MgRbAs (P4/nmm, no. 129)
functional: PBEsol
average volume per atom: 28.2 A^3/atom

AgIrTe2 (R-3m)
functional: PBEsol
average volume per atom: 27.1 A^3/atom

CdSrCa3O5 (Cm)
functional: PBEsol
average volume per atom: 14.1 A^3/atom

ZrAg2Sr2Se5 (C2/m, no. 12)
functional: SevenNet-0+D3(BJ) (machine-learned potential)
average volume per atom: 24.7 A^3/atom

Pt3AgTa (Cm, no. 8)
functional: SevenNet-0 (machine-learned potential)
average volume per atom: 16.3 A^3/atom

RuCoNiSi2 (Pmma, no. 51)
functional: PBEsol
average volume per atom: 12.3 A^3/atom

HgCs2Br (Cmcm, no. 63)
functional: r2SCAN
average volume per atom: 50.9 A^3/atom

MgBa3Ge2 (Ibam, no. 72)
functional: MACE-MPA-0 (machine-learned potential)
average volume per atom: 36.4 A^3/atom

Ni8TiZr3 (Immm, no. 71)
functional: r2SCAN
average volume per atom: 13.7 A^3/atom

SnPdRh2 (I4/mmm, no. 139)
functional: PET-OMAD-S (machine-learned potential)
average volume per atom: 15.1 A^3/atom

Bi2S2Te (Cm, no. 8)
functional: rev-vdW-DF2
average volume per atom: 28.6 A^3/atom

W2S5O (C2/m, no. 12)
functional: r2SCAN
average volume per atom: 27.0 A^3/atom